formula & case & theory & remark & result \\
\hline
OH-terminated amorphous Al$_{2}$O$_{3}$ (7.2 OH nm⁻²) & surface Al atom (bonded to 5 O, and to O of the adsorbate; 2.0 Å below the adsorbate-free surface's top heavy atom) beside intact adsorbed BuOH, 0.90 nm⁻² coverage & HSE06 ΔSCF on r2SCAN+rVV10 geometries & one small patch, and a learned potential made the glass; the surface is metastable, as it has a lower form; its calibration, in a metal, may not carry over & Al 2p3/2 core ionization energy (relative to the vacuum level of the surface with no adsorbate, calibrated using one experimental peak) 79.94 eV \\
bare RuAl(110) & surface Al atom (bonded to 6 Ru and 4 Al, and to Zr of the adsorbate; level with the adsorbate-free surface's top heavy atom) beside intact adsorbed Zr(NMe2)4, coverage 1.00 per nm² & PBEsol ΔSCF on r2SCAN+rVV10 geometries & its lab check passed, but had no case like this; its calibration, in a metal, may not carry over & Al 2p3/2 BE (vs. E$_{F}$, one-point calibration to experiment) 71.90 eV \\
clean AlN(10$\bar{1}$0) surface & Al atom (bonded to 3 Cl, and to 2 N and Al of the surface) of intact adsorbed AlCl3, 1.08 nm⁻² coverage & r2SCAN ΔSCF on r2SCAN+rVV10 geometries & its lab check passed, but had no case like this; its calibration, in a metal, may not carry over; at best metastable, as a reacted form is lower & Al 2p3/2 core ionization energy (relative to the vacuum level of the surface with no adsorbate, calibrated using one experimental peak) 80.26 eV \\